First-principles data

Q: What does r2SCAN+rVV10 give for ordered In₀.₂Ga₀.₈Sb [#160]?
A: The mean Bader basin volume (In) is 26.0 Å³, the mean Bader basin volume (Ga) is 21.0 Å³ and the mean Bader basin volume (Sb) is 37.3 Å³.

Task: estimate the r2SCAN+U+rVV10 result for RbCuBr₃ [#139].
Answer: mean Bader basin volume (Rb) 27.9 Å³, mean Bader basin volume (Cu) 12.2 Å³ and mean Bader basin volume (Br) 33.3 Å³

Task: estimate the r2SCAN result for MnFe₂Ge₃ [#65].
Answer: mean Bader basin volume (Mn) 10.9 Å³, mean Bader basin volume (Fe) 11.4 Å³ and mean Bader basin volume (Ge) 18.2 Å³

Task: estimate the r2SCAN result for LaPd₆Sn₄ [#187].
Answer: mean Bader basin volume (La) 22.8 Å³, mean Bader basin volume (Pd) 19.4 Å³ and mean Bader basin volume (Sn) 18.9 Å³

Task: estimate the r2SCAN result for ZrTaGe₂Sb₂ [#99].
Answer: mean Bader basin volume (Zr) 14.7 Å³, mean Bader basin volume (Ta) 15.8 Å³, mean Bader basin volume (Ge) 19.1 Å³ and mean Bader basin volume (Sb) 25.8 Å³

Task: estimate the r2SCAN result for YScAl [#63].
Answer: mean Bader basin volume (Y) 18.8 Å³, mean Bader basin volume (Sc) 17.4 Å³ and mean Bader basin volume (Al) 33.7 Å³

Task: estimate the r2SCAN result for Nb₄Mn₂Si₅ [#72].
Answer: mean Bader basin volume (Nb) 14.2 Å³, mean Bader basin volume (Mn) 11.3 Å³ and mean Bader basin volume (Si) 16.0 Å³

Q: What does r2SCAN+U give for KCuCl₂F [#140]?
A: The mean Bader basin volume (K) is 20.1 Å³, the mean Bader basin volume (Cu) is 10.5 Å³, the mean Bader basin volume (Cl) is 28.1 Å³ and the mean Bader basin volume (F) is 14.5 Å³.

Q: What does r2SCAN give for Ca₂Cu₁₅Ag₂ [#166]?
A: The mean Bader basin volume (Ca) is 13.0 Å³, the mean Bader basin volume (Cu) is 13.9 Å³ and the mean Bader basin volume (Ag) is 16.7 Å³.

Task: estimate the r2SCAN result for CaGeSi [#166].
Answer: mean Bader basin volume (Ca) 14.8 Å³, mean Bader basin volume (Ge) 28.1 Å³ and mean Bader basin volume (Si) 26.4 Å³

Q: What does r2SCAN give for RuZn2Al [Immm]?
A: The mean Bader basin volume (Ru) is 21.6 Å³, the mean Bader basin volume (Zn) is 12.9 Å³ and the mean Bader basin volume (Al) is 6.7 Å³.

Q: What does r2SCAN+rVV10 give for C18H16N6 [P21/c]?
A: The mean Bader basin volume (C) is 10.1 Å³, the mean Bader basin volume (H) is 6.0 Å³ and the mean Bader basin volume (N) is 14.3 Å³.

Task: estimate the r2SCAN result for Y₂Cu₂Sn₃ [#63].
Answer: mean Bader basin volume (Y) 17.1 Å³, mean Bader basin volume (Cu) 16.1 Å³ and mean Bader basin volume (Sn) 29.1 Å³

Q: What does r2SCAN give for Pa2O4Te [R-3m]?
A: The mean Bader basin volume (Pa) is 15.8 Å³, the mean Bader basin volume (O) is 10.7 Å³ and the mean Bader basin volume (Te) is 32.9 Å³.

Task: estimate the r2SCAN result for Ag₆ZnGa₈ [#148].
Answer: mean Bader basin volume (Ag) 18.8 Å³, mean Bader basin volume (Zn) 16.9 Å³ and mean Bader basin volume (Ga) 17.2 Å³

Task: estimate the r2SCAN result for Mg₇Ag₅In [#44].
Answer: mean Bader basin volume (Mg) 8.8 Å³, mean Bader basin volume (Ag) 32.8 Å³ and mean Bader basin volume (In) 34.9 Å³

Task: estimate the r2SCAN+U result for NaCeP₄O₁₂ [#14].
Answer: mean Bader basin volume (Na) 9.1 Å³, mean Bader basin volume (Ce) 17.4 Å³, mean Bader basin volume (P) 2.8 Å³ and mean Bader basin volume (O) 16.3 Å³

Q: What does r2SCAN+rVV10 give for Cs2CrSe3 [Cmcm]?
A: The mean Bader basin volume (Cs) is 38.1 Å³, the mean Bader basin volume (Cr) is 11.3 Å³ and the mean Bader basin volume (Se) is 37.0 Å³.

Task: estimate the r2SCAN result for Hf₂RuAu₃ [#99].
Answer: mean Bader basin volume (Hf) 12.8 Å³, mean Bader basin volume (Ru) 19.0 Å³ and mean Bader basin volume (Au) 20.7 Å³

Task: estimate the r2SCAN result for MgPd₂In₂ [#164].
Answer: mean Bader basin volume (Mg) 6.3 Å³, mean Bader basin volume (Pd) 23.6 Å³ and mean Bader basin volume (In) 21.5 Å³

Task: estimate the r2SCAN result for NpPu₂N₃ [#71].
Answer: mean Bader basin volume (Np) 17.5 Å³, mean Bader basin volume (Pu) 18.0 Å³ and mean Bader basin volume (N) 12.6 Å³

Q: What does r2SCAN give for Na₃Bi₂NpS₆ [#12]?
A: The mean Bader basin volume (Na) is 9.5 Å³, the mean Bader basin volume (Bi) is 21.8 Å³, the mean Bader basin volume (Np) is 21.1 Å³ and the mean Bader basin volume (S) is 32.4 Å³.

Task: estimate the r2SCAN+rVV10 result for Rb₂MgCl₄ [#139].
Answer: mean Bader basin volume (Rb) 27.9 Å³, mean Bader basin volume (Mg) 5.4 Å³ and mean Bader basin volume (Cl) 32.8 Å³

Task: estimate the r2SCAN result for Sm₄MgRh [#216].
Answer: mean Bader basin volume (Sm) 27.1 Å³, mean Bader basin volume (Mg) 28.6 Å³ and mean Bader basin volume (Rh) 31.4 Å³